Computed values

Crystal & Symmetry & System & Functional & Result & lab value \\
\hline
Pb3CdSe4 & Amm2 & at 4 GPa & r2SCAN+rVV10 & volume per atom 25.3 Å³ per atom & - \\
SnO2 & P6222 & - & HSE06 & crystal density 3.667 g/cm3; average nearest-neighbour interatomic distance 1.918 angstrom; unit cell dimension a 5.995 angstrom; c-axis lattice parameter 6.578 angstrom; average distance from the Sn site to its 4 nearest neighbors 1.918 angstrom & SnO2 (cassiterite, P42/mnm): density = 6.8 g/cm³ (natural mineral, specific gravity) \\
LiICl2 & P63/mmc & external pressure of 1 GPa & N12-SX & electron effective mass 0.54 m0 & - \\
SnSeTe & - & atomically thin sheet & HSE06 & electron affinity 5.57 eV & - \\